According to a tunnelling model on r²SCAN (our DFT code, on VASP's structure), Sb for Si in plane 3 (site 3, with 4 Si as neighbours) at a contact of amorphous Ni0.50Si0.50 on Si, sample 4 has a log10 of the contact resistivity in Ω cm² of -9.39. At the PET-MAD (a learned potential) level, a Σ9(221) grain boundary in Cu with C in hole 1 and O in hole 3 and C for its roomy atom shows a segregation energy per defect of -1.17 eV, a boundary energy of -2.06 J/m² and an excess volume of 1.11 Å. At the PET-MAD (a learned potential) level, an atom of boron migrating along Si(0)–Si(II)–O at the model A (001) Si–SiO<sub>2</sub> interface (entry 32, 2.36 Å Si–Si bond, 142° Si–O–Si angle) shows a formation energy relative to the atom in crystalline Si of 1.88 eV and an energy change in the hop of 0.467 eV. At the MP2 (PySCF) level, the insertion reaction of SiH(OH) with the H<sub>3</sub>Si–OSiH<sub>3</sub> σ bond shows an insertion barrier of -4.74 kJ/mol and a reaction energy of -197.94 kJ/mol. According to HSE06 (VASP, on relaxed structures), the sulfur jump along the Si⁴⁺-O-Al linkage in model B of amorphous SiO<sub>2</sub> strained by -2.1% (charge -1, aluminum in place of Si⁴⁺, across site 1, Si-O-Si bond angle of 114°) has an energy change in the hop of -0.309 eV and a migration barrier of 0.741 eV. According to PET-MAD (a learned potential), C hopping along S(for O)-Si⁴⁺-O at a Si(110)/SiO2 interface, model A (around 8: Si-O-Si 129° and 153°) at -2.0% strain has a formation energy relative to the atom in crystalline Si of 3.35 eV and an energy change in the hop of 0.799 eV. According to r²SCAN (VASP, relaxed), substitutional Al on Si site 4 (1 Ti and 4 Si neighbors) in layer 2 of the a-Ti<sub>0.50</sub>Si<sub>0.50</sub>/Si interface (sample 4) has a segregation energy from the bulk of -0.996 eV, a shift of the electron barrier of 0.248 eV and a volume added by the dopant of 0.204 Å³. According to r²SCAN (VASP, hop ceiling: 10), surface oxygen on a monolayer Rh film on Ir(111) after 50 × 10⁻⁶ Torr·s of O<sub>2</sub> at 450 K has an adsorption energy of the last O atoms of -1.69 eV and a mean O adsorption energy of -1.92 eV. According to r²SCAN (CP2K, on a learned potential's structure), C hopping along CH2(for O)-Ge(for Si⁴⁺)-O at a Si(110)/SiO2 interface, model D (around 18: Si-O-Si 130° and 127°) has a formation energy relative to the atom in crystalline Si of -0.0028 eV and an energy change in the hop of 4.41 eV. At the PET-MAD (a learned potential) level, the pristine Σ9(114) Cu GB shows a boundary energy of 0.685 J/m² and an excess volume of 0.160 Å. At the PET-MAD (a learned potential) level, oxygen on a +2% strained aluminum (111) surface with a layer of lithium just beneath the top atomic layer shows a O adsorption energy at 1/4 ML of -5.43 eV, a O adsorption energy from 1/4 to 1/2 ML of -5.63 eV, a O adsorption energy from 1/2 to 1 ML of -6.29 eV and a upright O vibration at 1/4 ML of 323 cm⁻¹. According to r2SCAN, a Σ11(113) GB in Cu with interstitial C at site 1 and substitutional C and S at the expanded and compressed sites, respectively (5× supercell) has a segregation energy per defect of -0.757 eV, a boundary energy of -0.33 J/m², an excess volume of 0.742 Å and a specific resistance of 0.6876 fΩ m². According to LDA (SIESTA, on a learned potential's structure, single-ζ), a Σ19(116) grain boundary in Cu with C in hole 1 and C for its roomy atom has a specific resistance of 0.3848 fΩ m². According to a tunnelling model on r²SCAN (VASP, relaxed), substitutional As on Si site 1 (1 Co and 3 Si neighbors) in layer 1 of the a-Co<sub>0.50</sub>Si<sub>0.50</sub>/Si interface (sample 2) has a log10 of the contact resistivity in Ω cm² of -9.10. At the PET-MAD (a learned potential) level, Si hopping along Si²⁺-O-Si³⁺ at a Si(001)/SiO2 interface, model A (across 20: Si-O-Si 147°) shows a formation energy relative to the atom in crystalline Si of 3.12 eV and an energy change in the hop of 0.917 eV. At the HSE06+SOC (our DFT code) level, C for Si in plane 4 (site 2, with 2 Ge and 2 Si as neighbours) at a contact of amorphous Ti0.62(Si,Ge)0.38 on Si0.5Ge0.5, sample 1 shows a segregation energy from the bulk of -0.177 eV and a shift of the electron barrier of 0.0531 eV. According to PET-MAD (a learned potential), the Ru (11-24) grain boundary (structure 2) with S at interstitial site 1 has a segregation energy per defect of -1.55 eV, a boundary energy of 1.04 J/m² and an excess volume of 0.575 Å. At the a tunnelling model on r²SCAN (VASP, relaxed) level, silicon contacted by amorphous Zr<sub>0.50</sub>Si<sub>0.50</sub> (sample 3) with Ga in place of Si at site 1 of plane 3 (4 neighboring Si atoms) shows a log10 of the contact resistivity in Ω cm² of -9.20. At the r²SCAN (our DFT code, on VASP's structure) level, In for Si in the film (site 4, with 6 Ti and 2 Si as neighbours) at a contact of amorphous Ti0.50Si0.50 on Si, sample 15 shows a segregation energy from the bulk of -1.39 eV and a shift of the electron barrier of -0.158 eV. At the CCSD(T) at the basis limit level, the insertion channel of the AlCl + H<sub>3</sub>Si-Cl reaction shows a binding energy of the complex of 11.74 kJ/mol, an insertion barrier of 73.33 kJ/mol and a reaction energy of -135.54 kJ/mol. According to HSE06, B hopping along Ge(for Si⁰)-Ge(for Si¹⁺)-O at a Si(110)/SiO2 interface, model A (entry 77: Si-Si 2.39 Å, Si-O-Si 164°) has an energy change in the hop of -1.75 eV and a migration barrier of 0.878 eV. At the the mean of r²SCAN and BEEF-vdW level, O<sub>ads</sub> on Ru(0001) covered with one monolayer of Pd (strain = +1.2%) shows a O adsorption energy at 1/4 ML of -0.78 eV, a O adsorption energy from 1/4 to 1/2 ML of -0.227 eV, a O adsorption energy from 1/2 to 1 ML of 1.01 eV, a change in work function at 1/4 ML of 0.95 eV, a upright O vibration at 1/4 ML of 443 cm⁻¹ and an energy of swapping the top two layers under oxygen of -0.079 eV/atom. According to PET-MAD (a learned potential, grain ang: 20, relaxed ang: 14), the Σ19(116) coincidence site lattice (CSL) boundary of Ir has a boundary energy of 1.49 J/m² and an excess volume of 0.256 Å. At the r2SCAN level, the Σ17(410) Cu GB with O_Cu at the loose site shows a segregation energy per defect of -0.951 eV, a boundary energy of 0.402 J/m², an excess volume of 0.924 Å and a specific resistance of 0.8262 fΩ m².